Computed values

Calculations on a (11-20)-oriented surface of NbVN2 (space group P-6m2, No. 187) (8.6 Å slab) with LDA (remark: doubtful: it includes the strain energy of another functional's geometry) yield a surface energy γ of 3.02 J/m².
Calculations on a (110)-oriented surface of AuGaAl (space group F-43m, No. 216) (4.3 Å slab) with PET-OMat-S (machine-learned potential) yield a surface energy γ of 0.82 J/m².
Calculations on a (010)-oriented surface of AgCuAl (space group Imm2, No. 44) (6.3 Å slab) with GGA-PBEsol yield a surface energy γ of 1.50 J/m².
With GGA-PBE, we obtain for a (010)-oriented surface of SnGeSb2Te5 (space group Cm, No. 8) (9.3 Å slab) a surface energy γ of 0.18 J/m².
With GGA-PBEsol, we obtain for a (010)-oriented surface of ordered Ge0.5Si0.5O2 (space group P2_1/c, No. 14) (4.4 Å slab) (remark: doubtful: it includes the strain energy of another functional's geometry) a surface energy γ of 1.16 J/m².
With r²SCAN, we obtain for a (11-20)-oriented surface of HfZrCO (space group R3m, No. 160) (9.7 Å slab) (remark: doubtful: it includes the strain energy of another functional's geometry) a surface energy γ of 2.74 J/m².
With MEAM (force field), we obtain for a (11-20)-oriented surface of MnFe3 (space group R-3m, No. 166) (6.0 Å slab) a surface energy γ of 2.13 J/m².
With PET-OMAD-S (machine-learned potential), we obtain for the (001) surface of Ca2Sn (space group Pnma) (14.4 Å film) a surface energy γ of 0.96 J/m².
Calculations on a (11-20)-oriented surface of GaAl2SbAs2 (space group P3m1, No. 156) (4.2 Å slab) with GGA-PBE yield a surface energy γ of 0.44 J/m².
Calculations on the (110) surface of bcc Fe (space group Im-3m) (16.0 Å film) with MACE-MPA-0 (machine-learned potential) yield a surface energy γ of 2.33 J/m². In the lab, Fe (bcc, Im-3m) shows a mean surface energy of 2.1 J/m².
With PET-OMat-S (machine-learned potential), we obtain for the (10-10) surface of L11 NiCu (space group R-3m) (5.0 Å film) a surface energy γ of 2.07 J/m².
With GGA-PBEsol, we obtain for a (11-20)-oriented surface of Fe3Ge2 (space group P-6m2, No. 187) (5.9 Å slab) a surface energy γ of 1.85 J/m².
With GGA-PBEsol, we obtain for a (100)-oriented surface of WRuO4 (space group P-42_1m, No. 113) (7.1 Å slab) a surface energy γ of 1.52 J/m².
Calculations on a (010)-oriented surface of NbWO4 (space group Cmmm, No. 65) (14.1 Å slab) with LDA (remark: doubtful: it includes the strain energy of another functional's geometry) yield a surface energy γ of 1.50 J/m².
With PET-OMAD-S (machine-learned potential), we obtain for a (001)-oriented surface of scheelite-type sodium perrhenate (8.7 Å slab) a surface energy γ of 0.19 J/m².
With LDA, we obtain for the (100) surface of FeAsS (space group P21/c) (10.4 Å film) (remark: doubtful) a surface energy γ of 1.42 J/m².
With GGA-PBEsol, we obtain for a (0001)-oriented surface of beta-tin(IV) nitride (8.6 Å slab) a surface energy γ of 1.70 J/m².
With SevenNet-l3i5 (machine-learned potential), we obtain for a (110)-oriented surface of hafnon (hafnium orthosilicate) (7.0 Å slab) a surface energy γ of 1.23 J/m².
With GGA-PBE, we obtain for a (11-20)-oriented surface of ordered CdS0.5Se0.5 (space group R3m, No. 160) (8.6 Å slab) a surface energy γ of 0.29 J/m².
Calculations on the (10-10) surface of cinnabar HgTe (space group P3121) (14.3 Å film) with PBE+D3(BJ) (remark: doubtful: it includes the strain energy of another functional's geometry) yield a surface energy γ of 0.51 J/m².
With SevenNet-l3i5 (machine-learned potential), we obtain for a (11-20)-oriented surface of SiTiN2 (space group R-3m, No. 166) (4.2 Å slab) a surface energy γ of 2.05 J/m².
Calculations on the (110) surface of Ge2N2O (space group Cmc21) (4.9 Å film) with LDA (remark: doubtful: it includes the strain energy of another functional's geometry) yield a surface energy γ of 1.48 J/m².
With EAM (force field), we obtain for a (0001)-oriented surface of alpha-cobalt (space group P6_3/mmc, No. 194) (15.8 Å slab) a surface energy γ of 2.31 J/m². Measurements on Co (β (HCP), P63/mmc) find a mean surface energy of 2.1 J/m².
With GGA-PBEsol, we obtain for the (001) surface of PdSe2 (space group Pa-3) (12.7 Å film) a surface energy γ of 0.35 J/m².
With LDA, we obtain for the (010) surface of Ga (space group Cmce) (15.5 Å film) (remark: doubtful: it includes the strain energy of another functional's geometry) a surface energy γ of 1.22 J/m². Experimentally, Ga (Cmce) has a mean surface energy of 0.767 J/m² (283 to 293 K).
With vdW-DF, we obtain for a (110)-oriented surface of ordered Zr0.5Ti0.5N (space group P4/mmm, No. 123) (6.6 Å slab) (remark: doubtful: it includes the strain energy of another functional's geometry) a surface energy γ of 1.24 J/m².
Calculations on a (110)-oriented surface of L10 AuAg (6.2 Å slab) with GGA-PBE yield a surface energy γ of 0.87 J/m².
Calculations on a (010)-oriented surface of MnNiP (space group Pnma, No. 62) (6.9 Å slab) with GGA-PBE (remark: doubtful: it includes the strain energy of another functional's geometry) yield a surface energy γ of 1.93 J/m².
With WC, we obtain for a (110)-oriented surface of halite (table salt) (10.1 Å slab) (remark: doubtful: it includes the strain energy of another functional's geometry) a surface energy γ of 0.34 J/m². When NaCl (Fm-3m) is measured, the surface energy is 0.3 J/m² (experimental).
With PET-OMat-S (machine-learned potential), we obtain for the (010) surface of RbPbI3 (space group Pnma) (4.7 Å film) a surface energy γ of 0.08 J/m².
With GGA-PBEsol, we obtain for a (100)-oriented surface of CoCu2 (space group I4/mmm, No. 139) (6.1 Å slab) a surface energy γ of 2.15 J/m².
Calculations on the (001) surface of SrAg2Hg (space group Cmcm) (11.3 Å film) with RPBE (remark: doubtful: it includes the strain energy of another functional's geometry) yield a surface energy γ of 0.69 J/m².